First-principles data

VMo4 in R-3m, No. 166 by DFT (r2SCAN) → ΔE_f -0.09 eV per atom
C17H15NO2S in P-1 by r2SCAN+rVV10 → ΔE_f -0.09 eV per atom
LaPt2Si2 in P21/c, No. 14 by DFT (r2SCAN) → ΔE_f -1.19 eV per atom
PbU2Se5 in P21/c, No. 14 by r2SCAN+rVV10 → ΔE_f -1.31 eV per atom
RbErSeS in R3m, No. 160 by r2SCAN+rVV10 → ΔE_f -2.10 eV per atom
NdNiGa2 in Cmmm by DFT (r2SCAN) → ΔE_f -0.69 eV per atom
Mg8Ni4B in Fd-3m, No. 227 by DFT (r2SCAN) → ΔE_f -0.17 eV per atom
LaHfCu in P4/nmm, No. 129 by DFT (r2SCAN) → ΔE_f -0.07 eV per atom
SrCdAsI in R-3m by r2SCAN+rVV10 → ΔE_f -1.20 eV per atom
La2Pt3P in Fmmm, No. 69 by DFT (r2SCAN) → ΔE_f -1.33 eV per atom
K2HgSi4O10 in P-1, No. 2 by DFT (r2SCAN) → ΔE_f -2.58 eV per atom
CsCaScBr6 in P312, No. 149 by r2SCAN+rVV10 → ΔE_f -2.09 eV per atom
BaCuZnSi2 in I-4m2 by DFT (r2SCAN) → ΔE_f -0.31 eV per atom
Sc4Pt2Au in R-3m by DFT (r2SCAN) → ΔE_f -1.03 eV per atom
Y8SbAs3Te4 in R-3m, No. 166 by r2SCAN+rVV10 → ΔE_f -1.70 eV per atom
TlZnSnCl5 in C2/c, No. 15 by r2SCAN+rVV10 → ΔE_f -1.26 eV per atom